First-principles data

r2SCAN on r2SCAN+rVV10 geometries predicts that adsorbed atomic F on SiO₂ (amorphous, 4.1 surface OH per nm²) (coverage 0.69 per nm²) (remark: one small patch, and a learned potential made the glass; the surface is metastable, as it has a lower form; a bond of the surface opens) has a shift of the vacuum level by the adsorbate (relative to the adsorbate-free surface) of -0.44 eV. r2SCAN on r2SCAN+rVV10 geometries predicts that intact adsorbed MoO2Cl2 on (100)-oriented Si₀.₅Ge₀.₅ with a bare surface (tilted dimers, p(2×2) superstructure) (coverage 0.82 per nm²) (remark: one random arrangement of the alloy; at best metastable, as a reacted form is lower) has a shift of the vacuum level by the adsorbate (relative to the adsorbate-free surface) of 0.21 eV. r2SCAN on r2SCAN+rVV10 geometries predicts that reacted Br2 (split into Br (on Zr) and Br (on O and Zr)) on bare monoclinic ZrO2(-111) (coverage 0.75 per nm²) (remark: other products may be lower) has a shift of the vacuum level by the adsorbate (relative to the adsorbate-free surface) of 0.24 eV. r2SCAN on r2SCAN+rVV10 geometries predicts that the adsorbed product of the step O-H* + O-Zr(OH)3* → (O)2Zr(OH)2* + H2O (earlier: ZrCl4 binds at O-H and loses Cl as HCl, then H2O replaces the grafted group's Cl with OH, releasing HCl (three times)) on hydroxyl-covered monoclinic HfO₂(1̄11) with OH densities of 2.3 nm⁻² (terminal) and 2.3 nm⁻² (bridging) (coverage 0.76 per nm²) (remark: the product may have lower forms) has a shift of the vacuum level by the adsorbate (relative to the adsorbate-free surface) of -0.39 eV. r2SCAN on r2SCAN+rVV10 geometries predicts that reacted Hf(NEt2)4 (turned into C16H41HfN4 (with H from the slab, on O)) on Si(100)-(2×1) with one OH and one H coadsorbed on each dimer in a non-alternating arrangement along the row (coverage 0.42 per nm²) (remark: the surface is metastable, as it has a lower form; other products may be lower) has a shift of the vacuum level by the adsorbate (relative to the adsorbate-free surface) of -0.33 eV. r2SCAN on r2SCAN+rVV10 geometries gives intact adsorbed MoO2Cl2 on sphalerite-type ZnS(110) with one H₂S for each top-layer Zn, one third of them dissociated into SH and H (coverage 0.82 per nm²) (remark: the surface is metastable, as it has a lower form) a shift of the vacuum level by the adsorbate (relative to the adsorbate-free surface) of 0.75 eV. r2SCAN on r2SCAN+rVV10 geometries predicts that the adsorbed product of the step Ge-H* + Hf(NMe2)4 → Ge-Hf(NMe2)3* + HNMe2 on Ge(111), with one H on each top Ge atom (coverage 0.80 per nm²) (remark: the product may have lower forms) has a shift of the vacuum level by the adsorbate (relative to the adsorbate-free surface) of -0.97 eV. r2SCAN on r2SCAN+rVV10 geometries gives the adsorbed product of the step O-AlMeCl* + O3 → O-AlCl(OOOMe)* (earlier: AlMe2Cl monomer binds at O-H and loses Me as CH4) on hydroxylated α-Al₂O₃(0001) (15.3 bridging OH/nm²) (coverage 0.73 per nm²) (remark: the product may have lower forms) a shift of the vacuum level by the adsorbate (relative to the adsorbate-free surface) of 0.86 eV. r2SCAN on r2SCAN+rVV10 geometries predicts that reacted SiH3(NiPr2) (split into C6H16NSi (on Al and N) and H (on Al)) on clean AlN(101̄0) slab (coverage 1.08 per nm²) (remark: other products may be lower) has a shift of the vacuum level by the adsorbate (relative to the adsorbate-free surface) of -1.19 eV. r2SCAN on r2SCAN+rVV10 geometries predicts that intact adsorbed MoF6 on hydroxylated (0001) slab of hexagonal La₂O₃ (OH coverage: 10.0 nm⁻²) (coverage 0.83 per nm²) (remark: one of several forms of this termination; the surface is metastable, as it has a lower form; a bond of the surface opens) has a shift of the vacuum level by the adsorbate (relative to the adsorbate-free surface) of 1.45 eV. r2SCAN on r2SCAN+rVV10 geometries gives the adsorbed product of the step ZnEt2 → ZnEt* + Et* on clean InAs(110) slab (coverage 0.64 per nm²) (remark: the product may have lower forms) a shift of the vacuum level by the adsorbate (relative to the adsorbate-free surface) of -0.26 eV. r2SCAN on r2SCAN+rVV10 geometries gives intact adsorbed Hf(NEtMe)4 on bare bixbyite In2O3(111) (coverage 0.56 per nm²) a shift of the vacuum level by the adsorbate (relative to the adsorbate-free surface) of -0.74 eV. r2SCAN on r2SCAN+rVV10 geometries gives the adsorbed product of the step (O)2TiCl2* + H2O → (O)2TiCl(OH)* + HCl (earlier: TiCl4 binds at O-H and loses Cl as HCl, then the grafted group loses Cl as HCl to another O-H) on anatase TiO₂(001) hydroxylated to 4.7 terminal OH groups/nm² (coverage 0.78 per nm²) (remark: the real surface's full reconstruction is left out; the product may have lower forms) a shift of the vacuum level by the adsorbate (relative to the adsorbate-free surface) of 0.27 eV. r2SCAN on r2SCAN+rVV10 geometries predicts that reacted ClF3 (split into Cl (on As and In), F (on Ga), F (on In) and F (on Ga and In)) on clean In₀.₅Ga₀.₅As(110) slab (coverage 0.69 per nm²) (remark: the alloy is an ordered stand-in; other products may be lower) has a shift of the vacuum level by the adsorbate (relative to the adsorbate-free surface) of 0.10 eV. r2SCAN on r2SCAN+rVV10 geometries gives intact adsorbed MoF6 on clean GaAs(110) slab (coverage 0.74 per nm²) a shift of the vacuum level by the adsorbate (relative to the adsorbate-free surface) of 0.48 eV. r2SCAN on r2SCAN+rVV10 geometries gives the adsorbed product of the step O-H* + AlCl3 → O-AlCl2* + HCl on Ta₂O₅ (amorphous, 4.7 surface OH per nm²) (coverage 0.79 per nm²) (remark: one small patch, and a learned potential made the glass; the surface is metastable, as it has a lower form; the product may have lower forms) a shift of the vacuum level by the adsorbate (relative to the adsorbate-free surface) of 1.27 eV. r2SCAN on r2SCAN+rVV10 geometries predicts that intact adsorbed Hf(NEtMe)4 on InGaZnO₄ (amorphous, 6.9 surface OH per nm²) (coverage 0.43 per nm²) (remark: one small patch, and a learned potential made the glass; the surface is metastable, as it has a lower form; at best metastable, as a reacted form is lower) has a shift of the vacuum level by the adsorbate (relative to the adsorbate-free surface) of -0.26 eV.